Simulation summary

## a-InGaZnO4 obtained at a quenching rate of 270 K ps⁻¹, O atom (bonded to 3 Ga; 3.94 Å from the defect) at interstitial H (charge -1; as a hydroxyl; nearest metals In at 2.6 Å, In at 2.7 Å, Ga at 2.8 Å, In at 2.8 Å and In at 3.0 Å)
HSE06 on r2SCAN geometries results
remark: such values missed their lab check; a learned potential made the glass; metals trap two of the electrons, and in HSE06 such forms are almost never as stable as charge +1; includes a lasting rearrangement of the glass
NQCC C_Q for ¹⁷O: 5.80 MHz

## amorphous indium gallium oxide with an atomic In:Ga ratio of 3:1, O atom (bonded to 2 In and 1 Ga; 3.54 Å from the defect) at interstitial H (charge -1; as a hydroxyl; nearest metals Ga at 2.4 Å, Ga at 2.5 Å, In at 2.7 Å, Ga at 2.8 Å and In at 3.0 Å)
r2SCAN results
remark: such values missed their lab check; a learned potential made the glass; it may ionize in a larger cell; metals trap two of the electrons, and in HSE06 such forms are almost never as stable as charge +1; includes a lasting rearrangement of the glass
NQCC C_Q for ¹⁷O: 5.14 MHz
asymmetry parameter of the nuclear quadrupole interaction: 0.39

## non-crystalline In–Ga–Zn oxide with [In]:[Ga]:[Zn] = 2:1:1, O atom (bonded to 2 In and 1 Ga; 3.47 Å from the defect) at an O vacancy holding one H (charge -1; as H on metal; the missing O was bonded to 2 In and 1 Ga; nearest metals Ga at 1.5 Å, In at 1.7 Å, In at 2.3 Å, Ga at 3.8 Å and In at 3.9 Å)
HSE06 on r2SCAN geometries results
remark: such values missed their lab check; a learned potential made the glass; metals trap two of the electrons, and in HSE06 such forms are almost never as stable as charge +1
NQCC C_Q for ¹⁷O: 5.59 MHz

## amorphous gallium zinc oxide with an atomic Ga:Zn ratio of 2:1, O atom (bonded to 2 Ga and 1 Zn; 2.89 Å from the defect) at an O vacancy (charge 0; the missing O was bonded to 1 Ga and 2 Zn; nearest metals Zn at 1.3 Å, Ga at 1.8 Å, Zn at 2.8 Å, Ga at 3.0 Å and Zn at 3.1 Å)
LAK on r2SCAN geometries results
remark: such values missed their lab check; a learned potential made the glass; includes a lasting rearrangement of the glass
NQCC C_Q for ¹⁷O: 5.18 MHz

## amorphous gallium zinc oxide with an atomic Ga:Zn ratio of 1:2, O atom (bonded to 1 Ga and 2 Zn; 3.00 Å from the defect) at an O vacancy (charge 0; the missing O was bonded to 2 Ga and 1 Zn; nearest metals Ga at 1.5 Å, Ga at 1.6 Å, Zn at 2.0 Å, Zn at 2.7 Å and Zn at 3.6 Å)
LAK on r2SCAN geometries results
remark: such values missed their lab check; a learned potential made the glass
NQCC C_Q for ¹⁷O: 4.77 MHz

## amorphous In-Ga oxide (In:Ga = 1:1), O atom (bonded to 2 In and 1 Ga; 2.65 Å from the defect) at an O vacancy (charge +2; the missing O was bonded to 3 In and 1 Ga; nearest metals In at 2.2 Å, Ga at 2.3 Å, In at 2.5 Å, In at 2.6 Å and Ga at 3.8 Å)
HSE06 on r2SCAN geometries results
remark: such values missed their lab check; a learned potential made the glass
NQCC C_Q for ¹⁷O: 6.68 MHz

## non-crystalline In–Ga–Zn oxide with [In]:[Ga]:[Zn] = 2:1:2, O atom (bonded to 2 In, 1 Ga and 1 Zn at 1.87 to 2.37 Å), quenched, defect-free, sample ID 4
HSE06 on r2SCAN geometries results
remark: such values missed their lab check; a learned potential made the glass
NQCC C_Q for ¹⁷O: -2.65 MHz

## non-crystalline In–Ga–Zn oxide with [In]:[Ga]:[Zn] = 10:1:1, O atom (bonded to 3 In and 1 Ga at 1.95 to 2.22 Å), quenched, defect-free, sample ID 3
HSE06 on r2SCAN geometries results
remark: such values missed their lab check; a learned potential made the glass
NQCC C_Q for ¹⁷O: -3.08 MHz

## non-crystalline In–Ga–Zn oxide with [In]:[Ga]:[Zn] = 3:2:1, O atom (bonded to 2 In and 2 Ga; 2.48 Å from the defect) at an O vacancy (charge 0; the missing O was bonded to 2 In and 1 Ga; nearest metals In at 1.7 Å, In at 1.8 Å, Ga at 2.4 Å, In at 3.0 Å and Ga at 3.4 Å)
LAK on r2SCAN geometries results
remark: such values missed their lab check; a learned potential made the glass
NQCC C_Q for ¹⁷O: 3.12 MHz

## amorphous In-Ga-Zn oxide (In:Ga:Zn = 4:2:3), O atom (bonded to 3 In and 1 Zn; to 3 In without the defect; 2.54 Å from the defect) at an O vacancy holding one H (charge +1; as H on metal; the missing O was bonded to 1 In, 1 Ga and 1 Zn; nearest metals Ga at 2.0 Å, Zn at 2.0 Å, In at 2.2 Å, In at 3.2 Å and In at 3.3 Å)
r2SCAN results
remark: such values missed their lab check; a learned potential made the glass; includes a lasting rearrangement of the glass
NQCC C_Q for ¹⁷O: -1.98 MHz
asymmetry parameter of the nuclear quadrupole interaction: 0.78

## non-crystalline In–Ga–Zn oxide with [In]:[Ga]:[Zn] = 1:3:6, O atom (bonded to 1 In, 1 Ga and 2 Zn at 1.89 to 2.48 Å), quenched, defect-free, sample ID 4
r2SCAN results
remark: such values missed their lab check; a learned potential made the glass; the sign means little, as η is near 1
NQCC C_Q for ¹⁷O: -4.22 MHz
asymmetry parameter of the nuclear quadrupole interaction: 0.92

## a-Ga2O3, O atom (bonded to 3 Ga; 2.81 Å from the defect) at an O vacancy (charge 0; the missing O was bonded to 3 Ga; nearest metals Ga at 1.4 Å, Ga at 1.5 Å, Ga at 2.3 Å, Ga at 3.2 Å and Ga at 3.6 Å)
HSE06 on r2SCAN geometries results
remark: such values missed their lab check; a learned potential made the glass
NQCC C_Q for ¹⁷O: 5.68 MHz